## Na2BaPbBr6 (space group R3)
r²SCAN+rVV10 results
electron mass (in the ab plane): 1.1 m_e
electron mass (along c): 1.7 m_e

## C₁₄H₁₅N₃OS₂ (space group P1̄, #2)
r²SCAN+rVV10 shifted to the HSE06 gap results
refractive index at 589 nm (at 32° from a): 1.71
refractive index at 589 nm (at 37° from c): 1.97
refractive index at 589 nm (at 39° from b): 2.01

## AsCdPSi (space group Cc, #9)
r²SCAN results
mean Bader basin volume (Cd): 21.6 Å³
mean Bader basin volume (Si): 11.1 Å³
mean Bader basin volume (As): 29.4 Å³
mean Bader basin volume (P): 28.1 Å³

## C₉H₁₁ClN₂O (space group P1̄, #2)
r²SCAN+rVV10 results
quadrupole coupling size (Cl): 1.65 MHz
highest NQR line (Cl): 0.950 MHz

## As₂MoSc₆ (space group P6̄2m, #189)
r²SCAN results
permittivity at 633 nm (ε1): -2.4
permittivity at 633 nm (ε2): 22

## AlBa₂InO₅ (space group P6₃/mmc, #194)
r²SCAN results
distance to the next valence band: 0.00 eV

## AgAu₂Pt (space group Cmmm, #65)
r²SCAN results
colour CIELAB (L*): 81
colour CIELAB (a*): 2
colour CIELAB (b*): 4
colour CIELAB (C*): 4

## HgP₂ (space group P3̄m1, #164)
r²SCAN+rVV10 shifted to the HSE06 gap results
calculated onset above band gap: 0.50 eV
onset of direct absorption at 10 per μm: 1.08 eV
direct absorption at 589 nm: 32 per μm
efficiency of an ideal solar cell 0.5 μm thick by direct absorption: 0.4 %

## Cl₆PdPt (space group C2/m, #12)
r²SCAN+rVV10 results
nearest neighbours (Pd–Cl): 2.33 Å
nearest neighbours (Pt–Cl): 2.34 Å

## Ca₃Ga₃Rh (space group C2/m, #12)
r²SCAN results
unscreened plasma energy of free electrons: 2.83 eV
least unscreened plasma energy over polarisations: 1.87 eV
lowest plasmon: 12.50 eV
plasmonic quality −ε1/ε2 at 633 nm: 0.32
sunlight absorbed by an opaque piece: 42 %
daylight through a 10 nm film: 32 %

## LaZn₃ (space group Cmcm, #63)
r²SCAN results
colour CIELAB (L*): 84
colour CIELAB (a*): -1
colour CIELAB (b*): 0.00
colour CIELAB (C*): 1

## Ni3Ru2Ir4 (space group C2/m)
r²SCAN results
permittivity at 633 nm (ε1): -28
permittivity at 633 nm (ε2): 48

## AsCa₂Pd₆ (space group R3̄m, #166)
r²SCAN results
elastic constant (C11): 154 GPa
elastic constant (C12): 79.1 GPa
elastic constant (C13): 106 GPa
elastic constant (C33): 157 GPa
elastic constant (C44): 36.3 GPa
elastic constant (C14): -4.0 GPa

## LiBeSb (space group P63mc)
r²SCAN shifted to the HSE06 gap results
refractive index at 589 nm (across c): 3.84
refractive index at 589 nm (along c): 4.07

## Cu₆La₂P₅ (space group I4/mmm, #139)
r²SCAN results
volume: 16.3 Å³/atom

## Y4IrAu3 (space group P4/mmm)
r²SCAN results
interband ε2 (0.5 eV): 72
interband ε2 (0.75 eV): 31
interband ε2 (1 eV): 17
interband ε2 (1.25 eV): 11
interband ε2 (1.5 eV): 6.0
interband ε2 (2 eV): 6.5

## Mn2PdCuSb2 (space group R3m)
r²SCAN results
magnetisation: 0.90 T
spin polarisation at Fermi level: 74 %

## EuK₃O₆Sb₂ (space group P3̄m1, #164)
r²SCAN results
effective density of valence states at 300 K: 3.7e+20 per cm³
distance to the next valence band of its spin: 0.00 eV
distance to the valence top of the other spin: 0.17 eV

## HfO₃Pu (space group Pnma, #62)
r²SCAN+U results
volume: 13.6 Å³/atom

## olivine-type lithium iron(II) arsenate
r²SCAN+U results
energy of formation: -1.79 eV/atom

## AmCa₂Na₃O₆ (space group C2/m, #12)
r²SCAN shifted to the HSE06 gap results
refractive index at long wavelengths: 1.88
electronic permittivity: 3.53
refractive index at 589 nm: 1.93
birefringence at long wavelengths: 0.093
birefringence at 589 nm: 0.107
Abbe number: 21

## Y3RuPt2InSn2 (space group Amm2)
r²SCAN results
states at Fermi level with spin-orbit coupling: 0.67 per eV per atom

## NbRuV₂ (space group Fm3̄m, #225)
r²SCAN results
remark: metallic, and in good metals electrons carry most of the heat
bulk over shear modulus: 2.45
longitudinal sound speed: 6.41 km/s
transverse sound speed: 3.30 km/s
mean sound speed: 3.69 km/s
Debye temperature: 453 K
minimum lattice thermal conductivity: 1.2 W/(m K)

## P₂S₂Ti₇ (space group Imm2, #44)
r²SCAN results
field gradient Vzz (S): -2.99 ×10²¹ V/m²
field gradient's asymmetry (S): 0.98
quadrupole coupling size (S): 5.03 MHz
highest NQR line (S): 2.89 MHz

## TlMn2O4 (space group C2/c)
r²SCAN+U results
plasma frequency: 1.10 eV
rms Fermi velocity: 2.03 ×10⁵ m/s
resistivity times mean free path: 96.8 ×10⁻¹⁶ Ω m²
lowest plasma frequency: 0.87 eV
highest plasma frequency: 1.33 eV
resistivity times mean free path along best axis: 66.2 ×10⁻¹⁶ Ω m²

## Rb2In2As2O (space group C2/m)
HSE results
calculated band gap: 1.60 eV

## AlCuPd₂ (space group P4/mmm, #123)
r²SCAN results
interband ε2 (3 eV): 9.4
interband ε2 (5 eV): 5.2

## HfZrZn3 (space group Cmcm)
r²SCAN results
plasma frequency: 3.67 eV
rms Fermi velocity: 3.58 ×10⁵ m/s
resistivity times mean free path: 14.0 ×10⁻¹⁶ Ω m²
lowest plasma frequency: 2.32 eV
highest plasma frequency: 4.66 eV
resistivity times mean free path along best axis: 9.74 ×10⁻¹⁶ Ω m²

## O₇RhSbY₂ (space group Imma, #74)
r²SCAN results
mean electron mass: 0.83 m_e

## CaMgP₂Se₆ (space group R3, #146)
r²SCAN + spin-orbit coupling results
valence spin splitting: 36 meV
conduction spin splitting: 20 meV

## TiPd5Sn (space group P4/mmm)
r²SCAN results
elastic constant (C11): 222 GPa
elastic constant (C12): 124 GPa
elastic constant (C13): 132 GPa
elastic constant (C33): 211 GPa
elastic constant (C44): 83.2 GPa
elastic constant (C66): 88.0 GPa

## TiFePd14 (space group P4/mmm)
r²SCAN results
net moment: 0.33 μB/atom